Computed values

| Formula | Symmetry | Case | Functional | Remark | Calculated smallest direct gap [eV] |
|---|---|---|---|---|---|
| CoCl3 | C2/m | - | RS-DDH | - | 3.203 |
| CCl2Se4 | Pna21 | - | HSE06+D3 | - | 2.715 |
| MgCs2Ge | Cmcm | on the lattice of Cs2MgPb | DFT-HSE06 | - | 0.183 |
| RhAuSe2 | P63/mmc | - | DFT-PBEsol | doubtful: the gap is so narrow that the bands may be crossed or inverted | 0.611 |
| B4PAsSb2 | Pmm2 | - | HSE12s | - | 0.826 |
| LiAs3O8 | C2/m | +3% biaxial strain in the (001) plane, other dimensions held | GW (G0W0@HSE06) | - | 4.119 |
| ZrHfGe2O8 | C2/m | - | DFT-PBEsol | - | 1.460 |
| Al2In2B3N7 | Imm2 | - | TASK | - | 2.377 |